DFT results

DFT-PBEsol gives a neutral vacant Mg site (site 3 of 4) in ordered Mg₀.₈Cd₀.₂Te (space group Cm) (30-atom supercell, elemental reference states) a formation enthalpy of 4.0 eV.